Task: estimate the MS1 result for the Al$_{3}$Nb$_{2}$(100) surface [C2/m, monoclinic] (6.9 Å thick film) (remark: doubtful).
Answer: electron work function 4.00 eV

Q: What does r2SCAN give for the ordered Zr$_{0.5}$Ti$_{0.5}$As(11-20) surface [P6$_{3}$mc, hexagonal] (9.2 Å thick film)?
A: The electron work function is 4.07 eV.

Q: What does r2SCAN give for the InPt$_{4}$(001) surface [Imma, orthorhombic] (20.8 Å thick film)?
A: The electron work function is 4.65 eV.

Q: What does PBEsol give for the (110) surface of Hf4RhCu [P4/mmm] (9.0 Å film)?
A: The electron work function is 4.01 eV.